Formula & Symmetry & Method & Result & observed \\
\hline
Be$_2$OsC$_6$N$_6$ & No. 71 & DFT (r2SCAN) & high-frequency dielectric constant ε$_∞$ 2.72 & - \\
Nb$_3$Hf$_4$H & No. 119 & DFT (r2SCAN) & ρ 11.26 g cm⁻³; cohesive energy per atom 5.91 eV per atom; total density of states (TDOS) at E$_F$ 1.258 per eV per atom & - \\
CsSbSCl$_2$ & No. 8 & r2SCAN+rVV10 & net magnetization 0.00 μB per atom & - \\
rhombohedral BS & - & hybrid DFT (HSE06) & theoretical electronic band gap 2.95 eV & optical gap 3.1 eV (rhombohedral (r-BS), powder, absorption onset at 400 nm, p-type, UV-vis absorption) \\
NICl & No. 12 & r2SCAN+rVV10 & net magnetization 0.00 μB per atom & - \\
SrSnGeSe3S & No. 11 & r2SCAN+rVV10 & atomic volume 26.8 Å³/atom & - \\
PbBI$_5$ & No. 82 & hybrid DFT (HSE06) & theoretical min. direct gap 2.59 eV & - \\
ZrK$_2$S$_2$F$_2$ & No. 12 & r2SCAN+rVV10 & ρ 3.05 g cm⁻³; formation energy with respect to competing phases -40 meV per atom; cohesive energy per atom 4.89 eV per atom & - \\
In$_2$Sc$_3$Se$_4$ & No. 164 & r2SCAN+rVV10 & ρ 5.32 g cm⁻³; formation energy with respect to competing phases 141 meV per atom; cohesive energy per atom 4.59 eV per atom; total density of states (TDOS) at E$_F$ 0.40 per eV per atom & - \\
LaCF & No. 12 & DFT (r2SCAN) & atomic volume 16.6 Å³/atom & - \\
ordered Mg$_{0.5}$Zn$_{0.5}$PtSn & No. 122 & r2SCAN+rVV10 & theoretical electronic band gap 0.00 eV & - \\
HgSbF$_3$ & No. 160 & HSE06 with spin-orbit coupling & overall single-axis fraction of the CBM spin texture (HSE06) 34 %; E$_g$^dir − E$_g$ (HSE06+SOC) 0.00 eV; valley splitting at the valence band maximum (HSE06) 0.000 meV & - \\